DFT results

HeMnF3 (I4/mcm)
functional: r2SCAN+U
volume: 12 A^3/atom

Sr3P2S8 (P-3)
functional: r2SCAN+rVV10
ΔHf: -1.4 eV per atom

L12 TiAl3 (Pm-3m)
functional: r2SCAN
density ρ: 3.45 g/cm3
decomposition energy ΔEd (compound minus competing phases): 33 meV per atom
atomisation energy per atom: 4.27 eV per atom
DOS(EF): 0.55 per eV per atom
expt.: TiAl3 (D0_22, I4/mmm): density = 3.369 g/cm³

Al2MnTc (Fm-3m)
functional: r2SCAN
highest magnetic moment on any atom: 3.35 μB
magnetisation μ0M: 0.00 T
absolute spin polarisation at the Fermi level: 0.0 %
energy advantage of parallel spin alignment over the best alternative arrangement: -41 meV per magnetic atom